Calculated properties

The etch step (*O)3Si(NH2) + H2O(g) → (*O)2Si(NH2)(OH) + *OH (H2O breaking the Si-O back bond) on hydroxylated (101) face of α-cristobalite (SiO2) bearing 4.9 Q³ silanols per nm² (1.63 nm² cell) was studied in HSE06-D3(BJ)//r²SCAN+rVV10 with a CCSD(T) cluster correction (remark: not checked against measurements), where its adsorption energy before reaction (negative if bound) equals -0.68 eV. The band of the torsion of CH3 bonded to Si (mixed with the torsion of CH3 bonded to N; one mode per cell) at the reacting site after the step SiMe3* → SiMe2* + Me* (earlier: SiMe3(NMe2) dissociates at its bond to NMe2) on bare ruthenium (0001) substrate (1.0 nm² cell) was studied in r²SCAN+rVV10 (remark: the product may have lower forms), where its share of the named motion in the band equals 74 %. Within r2SCAN, Mo on an interfacial Si site (coincidence interface, Si-terminated CoSi2(111) / N-terminated WC-type TaN(0001)) (substituting on the most open Si site, one solute atom per 0.86 nm², matched at 7:12 surface cells, rotated by 10.9°, TaN strained by -2.2% and -2.2%) (remark: not checked against measurements; an idealized interface, with no sites tried inside the TaN; a lower structure may exist; the clean interface may be only metastable) is found to have a segregation energy from a substitutional site in bulk CoSi2 (negative if bound) of 0.27 eV. a SiHI2 adsorbate on Si-terminated Mo3Si(110) bearing 7.4 Br atoms nm⁻² (1.35 nm² cell) was studied in rev-vdW-DF2 (remark: the layer rearranges into a higher form than its reference, and a lower one may exist; an adsorbed state may be short-lived), where its shortest bond from adsorbate I to surface Si equals 2.77 Å, its shortest bond from adsorbate Si to surface Mo equals 2.60 Å, its longest I-Si bond length within the adsorbate equals 2.58 Å and its Si-H bond length within the adsorbate equals 1.50 Å. a shorted capacitor of wurtzite Al0.67Sc0.33N (0001) between a tungsten (110) bottom electrode and an aluminum (111) top electrode (8 cation planes thick, ordered alloy with zigzag chains of the rarer cation, bcc W and fcc Al strained to fit the film, abrupt single-domain model, polarized toward the top interface, planes counted from the interface that the polarization points away from) was studied in r²SCAN+rVV10 (remark: not checked against measurements), where its density of states at the Fermi level in cation plane 7 equals 0.0079 per eV per cation and its density of states at the Fermi level in cation plane 8 equals 0.062 per eV per cation. Within r2SCAN, W diffusion along the Σ17 (530)[001] symmetric tilt grain boundary in bcc Mo (remark: this method missed its lab check; may depend on the cell's width) is found to have a migration barrier of the W interstitial or interstitialcy (along [3-50]) of 1.78 eV. gaseous Ni(CO)2 (name: dicarbonylnickel) was studied in CCSD(T)//ωB97X-D3(BJ) (remark: spin-contaminated), where its adiabatic electron affinity equals 0.38 eV. The W–Si complex (W_Hf–Si_Hf) in monoclinic HfO2 (space group P21/c) (charge +2) was studied in r2SCAN (remark: such values missed their lab check), where its initial-state O 1s binding-energy shift from the perfect crystal (one atom 2.8 Å from the defect's centre) equals 0.66 eV, its initial-state O 1s binding-energy shift from the perfect crystal (one atom 3.1 Å from the defect's centre) equals 1.09 eV, its initial-state O 1s binding-energy shift from the perfect crystal (one atom 3.3 Å from the defect's centre) equals -0.17 eV, its initial-state O 1s binding-energy shift from the perfect crystal (one atom 3.5 Å from the defect's centre) equals 0.90 eV, its initial-state O 1s binding-energy shift from the perfect crystal (one atom 3.6 Å from the defect's centre) equals 0.51 eV and its initial-state O 1s binding-energy shift from the perfect crystal (one atom 3.7 Å from the defect's centre) equals 1.23 eV. the reactant complex of the gas-phase protolysis Ir(MeCp)(chd) + HBr → Ir(chd)Br + MeCpH (singlet; MeCpH: 1-methylcyclopentadiene, chd: 1,3-cyclohexadiene) was studied in ωB97X-D3(BJ), where its H-C distance (bond that the reaction forms) equals 2.62 Å and its H-C Mayer bond order (bond that the reaction forms) equals 0.00. An In atom (bonded to 5 O; 3.63 Å from the defect) at interstitial H (charge +1; as a hydroxyl; nearest metals Ga at 2.5 Å, In at 2.6 Å, Ga at 2.6 Å, In at 2.7 Å and In at 2.8 Å) in In-Ga-Zn oxide (amorphous, 3:2:1 metal atomic ratio) was studied in r2SCAN (remark: not checked against measurements; a learned potential made the glass; without the cell's charged background, about 0.2 eV higher per unit of positive charge; with the core hole its sign may differ), where its initial-state In 1s binding-energy shift (relative to its element's mean in the defect-free film) equals 0.36 eV and its initial-state In 1s binding-energy shift (relative to the same atom without the defect) equals 0.10 eV. the reaction Ni(CH2CHCH2)(Cp)* → Ni(Cp)* + CH2CHCH2* on Al/Ni-terminated NiAl(110) precovered with 22.4 Ni per nm² (0.94 nm² cell) was studied in RPBE//rev-vdW-DF2 (remark: the surface itself rearranges; the layer rearranges into a higher form than its reference, and a lower one may exist; only an estimate, as no saddle converged), where its energy of the transition state relative to the gas-phase reactant equals -1.20 eV. An O atom (bonded to 3 Ga; 2.85 Å from the defect) at an O vacancy (charge 0; the missing O was bonded to 3 Ga; nearest metals Ga at 1.6 Å, Ga at 1.8 Å, Ga at 2.1 Å, Ga at 3.1 Å and Ga at 3.3 Å) in Ga2O3 in the amorphous phase was studied in LAK on r²SCAN geometries (remark: such values missed their lab check; a learned potential made the glass), where its quadrupole coupling C_Q of ¹⁷O equals 4.11 MHz.